At the PBE level, GaNb6Zr3 in P4mm, tetragonal shows a B0 of 130 GPa.